Calculated properties

Task: estimate the r²SCAN result for orthorhombic Ca2YPt (Amm2, no. 38).
Answer: G-modulus 18.9 GPa, Young modulus 48.2 GPa, Poisson coefficient 0.28, D_calc 4.68 g/cm3, bulk modulus 33.4 GPa and elastic anisotropy index Aᵁ 0.45

Q: What does r²SCAN give for trigonal Zr2S (P-3m1, no. 164)?
A: The G-modulus is 53.2 GPa, the Young modulus is 140 GPa, the Poisson coefficient is 0.32, the D_calc is 5.84 g/cm3, the bulk modulus is 127 GPa and the elastic anisotropy index Aᵁ is 2.0.

Task: estimate the r²SCAN result for monoclinic Y2CuSn2 (C2/m, no. 12).
Answer: G-modulus 42.4 GPa, Young modulus 108 GPa, Poisson coefficient 0.27, D_calc 6.68 g/cm3, bulk modulus 77.2 GPa and elastic anisotropy index Aᵁ 0.51

Task: estimate the r²SCAN result for orthorhombic Zr2O (Pnnm, no. 58).
Answer: G-modulus 102 GPa, Young modulus 254 GPa, Poisson coefficient 0.24, D_calc 6.92 g/cm3, bulk modulus 165 GPa and elastic anisotropy index Aᵁ 0.02

Q: What does r2SCAN+rVV10 give for monoclinic Y6Bi3As2Te (C2/m, no. 12)?
A: The G-modulus is 44.2 GPa, the Young modulus is 109 GPa, the Poisson coefficient is 0.24, the D_calc is 7.00 g/cm3, the bulk modulus is 68.8 GPa and the elastic anisotropy index Aᵁ is 0.86.

Task: estimate the r2SCAN+rVV10 result for hexagonal Ca5Sb3 (P63/mcm, no. 193).
Answer: G-modulus 29.0 GPa, Young modulus 70.2 GPa, Poisson coefficient 0.21, D_calc 3.85 g/cm3, bulk modulus 38.7 GPa and elastic anisotropy index Aᵁ 0.45

Task: estimate the r²SCAN result for NbCrFe (Amm2).
Answer: G-modulus 74.7 GPa, Young modulus 197 GPa, Poisson coefficient 0.32, D_calc 8.11 g/cm3, bulk modulus 177 GPa and elastic anisotropy index Aᵁ 0.09

Task: estimate the r²SCAN result for tetragonal Ca3Mg2Zn (P4/mmm, no. 123).
Answer: G-modulus 16.6 GPa, Young modulus 41.8 GPa, Poisson coefficient 0.26, D_calc 2.24 g/cm3, bulk modulus 28.7 GPa and elastic anisotropy index Aᵁ 3.0

Q: What does r²SCAN give for trigonal WMoCr (P3m1, no. 156)?
A: The G-modulus is 133 GPa, the Young modulus is 342 GPa, the Poisson coefficient is 0.29, the D_calc is 12.8 g/cm3, the bulk modulus is 267 GPa and the elastic anisotropy index Aᵁ is 0.20.

Q: What does r²SCAN give for trigonal LaYTeO6 (P-31c, no. 163)?
A: The G-modulus is 53.7 GPa, the Young modulus is 141 GPa, the Poisson coefficient is 0.31, the D_calc is 5.58 g/cm3, the bulk modulus is 116 GPa and the elastic anisotropy index Aᵁ is 0.69.

Task: estimate the r²SCAN result for cubic Sr2Au6Sn (Fm-3m, no. 225).
Answer: G-modulus 11.7 GPa, Young modulus 33.4 GPa, Poisson coefficient 0.42, D_calc 11.4 g/cm3, bulk modulus 73.2 GPa and elastic anisotropy index Aᵁ 2.3

Q: What does r2SCAN+rVV10 give for orthorhombic La3SiTe2 (Immm, no. 71)?
A: The G-modulus is 33.5 GPa, the Young modulus is 84.5 GPa, the Poisson coefficient is 0.26, the D_calc is 5.91 g/cm3, the bulk modulus is 59.4 GPa and the elastic anisotropy index Aᵁ is 1.7.

Q: What does r2SCAN+U give for triclinic NiNb3(PO4)6 (P1, no. 1)?
A: The G-modulus is 31.1 GPa, the Young modulus is 78.6 GPa, the Poisson coefficient is 0.27, the D_calc is 3.22 g/cm3, the bulk modulus is 55.3 GPa and the elastic anisotropy index Aᵁ is 2.1.

Task: estimate the r²SCAN result for Mg5PdZn2 (I4/mcm).
Answer: G-modulus 26.1 GPa, Young modulus 68.1 GPa, Poisson coefficient 0.30, D_calc 4.00 g/cm3, bulk modulus 56.8 GPa and elastic anisotropy index Aᵁ 0.81

Task: estimate the r²SCAN result for hexagonal YNiCu4 (P-6m2, no. 187).
Answer: G-modulus 54.5 GPa, Young modulus 144 GPa, Poisson coefficient 0.32, D_calc 7.83 g/cm3, bulk modulus 132 GPa and elastic anisotropy index Aᵁ 0.06

Q: What does r²SCAN give for cubic V6CrCo (Pm-3, no. 200)?
A: The G-modulus is 88.5 GPa, the Young modulus is 231 GPa, the Poisson coefficient is 0.30, the D_calc is 6.84 g/cm3, the bulk modulus is 196 GPa and the elastic anisotropy index Aᵁ is 0.27.

Task: estimate the r2SCAN+rVV10 result for triclinic C8H5N5 (P-1, no. 2).
Answer: G-modulus 6.1 GPa, Young modulus 15.9 GPa, Poisson coefficient 0.30, D_calc 1.43 g/cm3, bulk modulus 12.7 GPa and elastic anisotropy index Aᵁ 3.2

Task: estimate the r2SCAN+rVV10 result for triclinic C9H10AsNO4 (P-1, no. 2).
Answer: G-modulus 6.4 GPa, Young modulus 16.9 GPa, Poisson coefficient 0.32, D_calc 1.87 g/cm3, bulk modulus 13.3 GPa and elastic anisotropy index Aᵁ 5.1

Q: What does r²SCAN give for monoclinic ThTa2O7 (C2/m, no. 12)?
A: The G-modulus is 57.9 GPa, the Young modulus is 158 GPa, the Poisson coefficient is 0.36, the D_calc is 9.37 g/cm3, the bulk modulus is 182 GPa and the elastic anisotropy index Aᵁ is 4.1.

Q: What does r²SCAN give for rhombohedral Th2Fe7 (R-3m)?
A: The G-modulus is 52.9 GPa, the Young modulus is 138 GPa, the Poisson coefficient is 0.30, the D_calc is 9.86 g/cm3, the bulk modulus is 116 GPa and the elastic anisotropy index Aᵁ is 0.10.

Task: estimate the r²SCAN result for Cr2IrB2 (Pnnm).
Answer: G-modulus 145 GPa, Young modulus 358 GPa, Poisson coefficient 0.24, D_calc 10.4 g/cm3, bulk modulus 225 GPa and elastic anisotropy index Aᵁ 0.53

Task: estimate the r²SCAN result for tetragonal SrZn2GaGe (I4mm, no. 107).
Answer: G-modulus 47.0 GPa, Young modulus 113 GPa, Poisson coefficient 0.20, D_calc 5.98 g/cm3, bulk modulus 63.1 GPa and elastic anisotropy index Aᵁ 0.10

Task: estimate the r²SCAN result for Y2Ag2Si3 (Cmcm).
Answer: G-modulus 61.6 GPa, Young modulus 154 GPa, Poisson coefficient 0.25, D_calc 5.91 g/cm3, bulk modulus 103 GPa and elastic anisotropy index Aᵁ 0.16

Task: estimate the r2SCAN+rVV10 result for Y2Te3 (Fddd).
Answer: G-modulus 23.3 GPa, Young modulus 57.3 GPa, Poisson coefficient 0.23, D_calc 5.38 g/cm3, bulk modulus 35.2 GPa and elastic anisotropy index Aᵁ 0.32

Experiment gives NiP2 (C2/c) a density of 4.576 g/cm³ (x-ray).
Task: estimate the r²SCAN result for orthorhombic nickel diphosphide (NiP2) (Pnnm, no. 58).
Answer: G-modulus 101 GPa, Young modulus 249 GPa, Poisson coefficient 0.23, D_calc 4.87 g/cm3, bulk modulus 153 GPa and elastic anisotropy index Aᵁ 0.90

Task: estimate the r²SCAN result for MgPd2Pt5 (I4/mmm).
Answer: G-modulus 77.8 GPa, Young modulus 208 GPa, Poisson coefficient 0.34, D_calc 16.7 g/cm3, bulk modulus 216 GPa and elastic anisotropy index Aᵁ 0.49

Task: estimate the r²SCAN result for rhombohedral CoSbS2 (R-3m, no. 166).
Answer: G-modulus 29.8 GPa, Young modulus 80.9 GPa, Poisson coefficient 0.36, D_calc 5.37 g/cm3, bulk modulus 94.6 GPa and elastic anisotropy index Aᵁ 5.7

Q: What does r²SCAN give for orthorhombic CaPtGa2 (Cmcm, no. 63)?
A: The G-modulus is 34.0 GPa, the Young modulus is 87.6 GPa, the Poisson coefficient is 0.29, the D_calc is 8.17 g/cm3, the bulk modulus is 60.3 GPa and the elastic anisotropy index Aᵁ is 1.5.

Q: What does r²SCAN give for WCo7 (Fm-3m)?
A: The G-modulus is 88.2 GPa, the Young modulus is 235 GPa, the Poisson coefficient is 0.33, the D_calc is 11.1 g/cm3, the bulk modulus is 237 GPa and the elastic anisotropy index Aᵁ is 3.1.

In the lab, Cu2HgSiSe4 (Pmn21) shows a density of 6.248 g/cm³ (wurtz-stannite, 300 K, X-ray).
Q: What does r²SCAN give for Cu2HgSiSe4 (Pmn21)?
A: The G-modulus is 25.5 GPa, the Young modulus is 67.8 GPa, the Poisson coefficient is 0.33, the D_calc is 6.19 g/cm3, the bulk modulus is 65.4 GPa and the elastic anisotropy index Aᵁ is 0.28.

Task: estimate the r2SCAN+rVV10 result for triclinic C10H18AgN3O6 (P-1, no. 2).
Answer: G-modulus 7.1 GPa, Young modulus 18.8 GPa, Poisson coefficient 0.33, D_calc 1.93 g/cm3, bulk modulus 16.0 GPa and elastic anisotropy index Aᵁ 3.6

Q: What does r²SCAN give for cubic La3Cu3As4 (I-43d, no. 220)?
A: The G-modulus is 46.8 GPa, the Young modulus is 118 GPa, the Poisson coefficient is 0.26, the D_calc is 7.16 g/cm3, the bulk modulus is 83.2 GPa and the elastic anisotropy index Aᵁ is 0.04.